Compound & Symmetry & Case & Method & Remark & Result \\
\hline
Rh atom dissolved interstitially in amorphous GeO$_{2}$ & - & energetically preferred site of each cell, arithmetic mean over cells & DD-PBE0 on r2SCAN geometries & not checked against measurements; a learned potential made the glass & transition level above valence band (+3/+2) 1.97 eV; transition level above valence band (0/-1) 6.36 eV \\
wurtzite AlN & P63mc & Y on Al's site next to interstitial N, in its lowest form at each charge & r2SCAN & not checked against measurements & transition level above valence band (0/-1) 2.07 eV; pressure coefficient of the transition level's height above the valence band (0/-1) 4 meV/GPa; pressure coefficient of the transition level's depth below the conduction band (0/-1) 38 meV/GPa \\
cubic ordered In$_{0.75}$Al$_{0.25}$As & P$\bar{4}$3m, cubic & Pd on the Al site ($\mathrm{Pd_{Al}}$), chemically ordered alloy & DD-RSH-CAM & spin-orbit coupling matters here, and is left out; less sure for a partly filled d or f shell; a charge may not be stable & transition level above valence band (-1/-2) 1.14 eV; transition level below conduction band (-1/-2) 0.01 eV \\
monoclinic HfO$_{2}$ & - & S–Ta complex ($\mathrm{S_{O}}$–$\mathrm{Ta_{Hf}}$), lowest formation energy configuration for each q & r2SCAN & its two charges lie on unlike sites or axes; not checked against measurements & transition level above valence band (+1/0) 3.62 eV; pressure coefficient of the transition level's height above the valence band (+1/0) 15 meV/GPa; pressure coefficient of the transition level's depth below the conduction band (+1/0) -10 meV/GPa \\
diamond-cubic Ge & Fd-3m & C on Ge's site next to C on Ge's site, net spin 0 μB at charge 0 and 1 μB at charge -1 & r2SCAN & the pair isn't bound at some charges; this method missed its lab check & transition level above valence band (0/-1) 0.29 eV; transition level below conduction band (0/-1) 0.16 eV \\
beta-N$_{4}$Si$_{3}$ & - & P–vacancy complex ($\mathrm{P_{Si}}$–$\mathrm{V_{N}}$), N site with 3 Si ligands, mean bond length 1.74 Å, net spin moment 1 μB when the charge is +1 and 0 μB when it is 0 & HSE06 & one charge is never the lowest (negative U) & transition level above valence band (+1/0) 1.48 eV; transition level below conduction band (+1/0) 4.29 eV \\
ordered Hf$_{0.5}$Zr$_{0.5}$O$_{2}$ & P2$_{1}$, monoclinic & Re on the Hf site ($\mathrm{Re_{Hf}}$), chemically ordered alloy & DD-RSH-CAM & spin-orbit coupling matters here, and is left out; less sure for a partly filled d or f shell & transition level above valence band (+1/0) 3.32 eV; transition level below conduction band (+1/0) 3.40 eV; transition level above valence band (0/-1) 5.10 eV; transition level below conduction band (0/-1) 1.62 eV; transition level above valence band (-1/-3) 5.52 eV; transition level below conduction band (-1/-3) 1.20 eV \\
monoclinic ZrO2 & P21/c & N on O's site, on the O site with 3 Zr neighbours at a mean 2.09 Å, net spin 1 μB at charge 0 and 0 μB at charge -1, in a metastable form at charge -1 & DD-r2SCAN & one charge is never the lowest (negative U) & transition level above valence band (0/-1) 2.51 eV; transition level below conduction band (0/-1) 3.50 eV \\